Computed values

With r²SCAN, we obtain for Th2CeO6 (Immm) (-1.6% uniaxial strain along [001]) a longest Ce bond length in the first coordination shell of 2.401 angstrom.